Simulation summary

Calculations on a Mn substitutional on Si (Mn_Si) in 3C-carborundum (q = +1, 2S = 2, no scattering by free electrons or holes) with HSE06 (partly with r2SCAN force constants) + T-matrix and Boltzmann transport (remark: the same calculation in r2SCAN missed its lab check on dopants that give free carriers; the defect's scattering is probably a little low; leaves out scattering by the defect's spin or reorientation; may not be converged in the phonon mesh; from a small supercell, whose images affect the defect strongly) yield a 300 K lattice thermal conductivity at a defect density of 1E17 cm-3 of 540 W/mK, a 300 K lattice thermal conductivity at a defect density of 1E18 cm-3 of 529 W/mK, a lattice thermal conductivity at room temperature for a defect concentration of 1 × 10¹⁹ cm⁻³ of 459 W/mK, a κ_latt(300 K) at a defect concentration of 1×10²⁰ cm⁻³ of 281 W/mK and a lattice thermal conductivity κL (300 K, 1e21 defects/cm³) of 130 W/mK. With HSE06 (partly with r2SCAN force constants) + T-matrix and Boltzmann transport, we obtain for a Mn substitutional on Ge (Mn_Ge) in zincblende GeSi (ordered host lattice, charge-neutral defect with 3 unpaired electron spins, N_defect = 1 x 10^20 cm^-3) (remark: the same calculation in r2SCAN missed its lab check; leaves out scattering by the defect's spin or reorientation; rough, as its electronic state depends on the k-points; the real, disordered material conducts heat much less well) a κL (300 K, boundary MFP 20 nm) of 7.32 W/mK, a κL (300 K, boundary MFP 100 nm) of 13.6 W/mK and a κL (300 K, boundary MFP 1000 nm) of 20.2 W/mK. With HSE06 (partly with r2SCAN force constants) + T-matrix and Boltzmann transport, we obtain for a substitutional Te impurity (Te_C) in cubic diamond (carbon) (charge state +2, free-carrier scattering neglected) (remark: the same calculation in r2SCAN missed its lab check on dopants that give free carriers; rough, as it's largely extrapolated to long waves; from a small supercell, whose images affect the defect strongly) a lattice thermal conductivity κL (300 K, 1e21 defects/cm³) of 120 W/mK. With PBEsol (partly with r2SCAN force constants) + T-matrix and Boltzmann transport, we obtain for a Sn substitutional on In (Sn_In) in c-indium sesquioxide (+1 charge state on the S6 indium site, excluding phonon scattering by free carriers) (remark: the same calculation in r2SCAN missed its lab check on dopants that give free carriers; the defect's scattering is probably a little low) a 300 K lattice thermal conductivity at a defect density of 1E17 cm-3 of 12.8 W/mK, a 300 K lattice thermal conductivity at a defect density of 1E18 cm-3 of 12.8 W/mK, a lattice thermal conductivity at room temperature for a defect concentration of 1 × 10¹⁹ cm⁻³ of 12.8 W/mK, a κ_latt(300 K) at a defect concentration of 1×10²⁰ cm⁻³ of 12.6 W/mK and a lattice thermal conductivity κL (300 K, 1e21 defects/cm³) of 11.5 W/mK. Calculations on an In substitutional on Sn (In_Sn) in rutile tin(IV) oxide (charge state -1, free-carrier scattering neglected, directionally averaged) with r2SCAN + T-matrix and Boltzmann transport (remark: this method missed its lab check on dopants that give free carriers; the defect's scattering is probably a little low) yield a 300 K lattice thermal conductivity at a defect density of 1E17 cm-3 of 47.1 W/mK, a 300 K lattice thermal conductivity at a defect density of 1E18 cm-3 of 47.1 W/mK, a lattice thermal conductivity at room temperature for a defect concentration of 1 × 10¹⁹ cm⁻³ of 46.8 W/mK, a κ_latt(300 K) at a defect concentration of 1×10²⁰ cm⁻³ of 44.1 W/mK and a lattice thermal conductivity κL (300 K, 1e21 defects/cm³) of 32.0 W/mK. With HSE06 (partly with r2SCAN force constants) + T-matrix and Boltzmann transport, we obtain for a Cu substitutional on Ga (Cu_Ga) in zincblende gallium monoarsenide (net charge -2 per defect, number density 1 x 10^20/cm^3, scattering by free charge carriers excluded) (remark: the same calculation in r2SCAN missed its lab check on dopants that give free carriers; the defect's scattering is probably a little low; the change in the bonds probably reaches beyond the atoms calculated) a κL (300 K, boundary MFP 20 nm) of 6.28 W/mK, a κL (300 K, boundary MFP 100 nm) of 13.5 W/mK and a κL (300 K, boundary MFP 1000 nm) of 25.2 W/mK. With PBEsol (partly with r2SCAN force constants) + T-matrix and Boltzmann transport, we obtain for a Zr substitutional on Zn (Zr_Zn) in IGZO (ZnInGaO4) (R3m) (ordered structure, charge state +2, phonon-carrier scattering neglected, defect concentration 1×10²⁰ cm⁻³, directionally averaged) (remark: the same calculation in r2SCAN missed its lab check on dopants that give free carriers; the defect's scattering is probably a little low; the real, disordered material conducts heat much less well) a κ_lat at room temperature with the defect modeled as a pure force-constant perturbation of 20.9 W/mK. With HSE06 (partly with r2SCAN force constants) + T-matrix and Boltzmann transport, we obtain for Sn on Al's site in alpha-Al2O3 (R-3c) (charge +1, no free-carrier scattering, 1e20 defects/cm³) (remark: the same calculation in r2SCAN missed its lab check on dopants that give free carriers; the defect's scattering is probably a little low) a lattice thermal conductivity perpendicular to the c axis at room temperature of 27.8 W/mK and a lattice contribution to the thermal conductivity in the c direction at room temperature of 28.5 W/mK. With HSE06 (partly with r2SCAN force constants) + T-matrix and Boltzmann transport, we obtain for a N substitutional on O (N_O) in magnesium monoxide (MgO) (Fm-3m) (net charge -1 per defect, number density 1 x 10^20/cm^3, scattering by free charge carriers excluded) (remark: the same calculation in r2SCAN missed its lab check on dopants that give free carriers; the defect's scattering is probably a little low) a κ_lat at room temperature with the defect modeled as a pure force-constant perturbation of 51.9 W/mK. With PBEsol (partly with r2SCAN force constants) + T-matrix and Boltzmann transport, we obtain for a P substitutional on N (P_N) in hexagonal gallium mononitride (direction-averaged, at a neutral defect density of 1e20 cm^-3) (remark: the same calculation in r2SCAN missed its lab check) a lattice thermal conductivity κL at room temperature in the mass-only approximation for defect scattering of 217 W/mK and a κ_lat at room temperature with the defect modeled as a pure force-constant perturbation of 157 W/mK. Calculations on an As substitutional on Si (As_Si) in β-trisilicon tetranitride (net charge +1 per defect, number density 1 x 10^20/cm^3, scattering by free charge carriers excluded) with r2SCAN + T-matrix and Boltzmann transport (remark: this method missed its lab check on dopants that give free carriers; the defect's scattering is probably a little low; this method makes the pure crystal's conductivity far too high) yield a lattice thermal conductivity perpendicular to the c axis at room temperature of 88.7 W/mK and a lattice contribution to the thermal conductivity in the c direction at room temperature of 167 W/mK. With r2SCAN + T-matrix and Boltzmann transport, we obtain for an interstitial Cu atom (Cu_i) in zincblende indium monophosphide (F-43m) (net charge +1 per defect, number density 1 x 10^20/cm^3, scattering by free charge carriers excluded) (remark: this method missed its lab check on dopants that give free carriers; the defect's scattering is probably a little low; rough, as an atom is too loosely held to be harmonic) a κL (300 K, boundary MFP 20 nm) of 3.90 W/mK, a κL (300 K, boundary MFP 100 nm) of 8.43 W/mK and a κL (300 K, boundary MFP 1000 nm) of 15.6 W/mK. With HSE06 (partly with r2SCAN force constants) + T-matrix and Boltzmann transport, we obtain for an interstitial Li atom (Li_i) in zincblende indium monoarsenide (F-43m) (net charge +1 per defect, number density 1 x 10^20/cm^3, scattering by free charge carriers excluded) (remark: the same calculation in r2SCAN missed its lab check on dopants that give free carriers; the defect's scattering is probably a little low) a κL (300 K, boundary MFP 20 nm) of 3.05 W/mK, a κL (300 K, boundary MFP 100 nm) of 6.79 W/mK and a κL (300 K, boundary MFP 1000 nm) of 14.6 W/mK. Calculations on a Si substitutional on Ga (Si_Ga) in monoclinic gallia (Ga tetrahedral site, q = +1, defect density 1e20 cm⁻³, without phonon–carrier scattering, orientation-averaged) with PBEsol (partly with r2SCAN force constants) + T-matrix and Boltzmann transport (remark: the same calculation in r2SCAN missed its lab check on dopants that give free carriers; the defect's scattering is probably a little low) yield a κ_lat at room temperature with the defect modeled as a pure force-constant perturbation of 15.5 W/mK. With PBEsol (partly with r2SCAN force constants) + T-matrix and Boltzmann transport, we obtain for a substitutional Y impurity (Y_Si) in diamond cubic elemental silicon (defect charge -1, Y in a relaxed off-site position, scattering by free carriers excluded) (remark: the same calculation in r2SCAN missed its lab check on dopants that give free carriers; from a small supercell, whose images affect the defect strongly; rough, as it relaxed to another structure than r2SCAN's; that move may be an artifact of one k-point; rough, as its distortion may be an artifact of one k-point) a 300 K lattice thermal conductivity at a defect density of 1E17 cm-3 of 129 W/mK, a 300 K lattice thermal conductivity at a defect density of 1E18 cm-3 of 117 W/mK, a lattice thermal conductivity at room temperature for a defect concentration of 1 × 10¹⁹ cm⁻³ of 84.0 W/mK and a κ_latt(300 K) at a defect concentration of 1×10²⁰ cm⁻³ of 38.1 W/mK. Calculations on a Zn substitutional on Al (Zn_Al) in wurtzite aluminium nitride (charge state -1, free-carrier scattering neglected, directionally averaged) with PBEsol (partly with r2SCAN force constants) + T-matrix and Boltzmann transport (remark: the same calculation in r2SCAN missed its lab check on dopants that give free carriers; the defect's scattering is probably a little low) yield a 300 K lattice thermal conductivity at a defect density of 1E17 cm-3 of 312 W/mK, a 300 K lattice thermal conductivity at a defect density of 1E18 cm-3 of 305 W/mK, a lattice thermal conductivity at room temperature for a defect concentration of 1 × 10¹⁹ cm⁻³ of 262 W/mK, a κ_latt(300 K) at a defect concentration of 1×10²⁰ cm⁻³ of 151 W/mK and a lattice thermal conductivity κL (300 K, 1e21 defects/cm³) of 55.8 W/mK.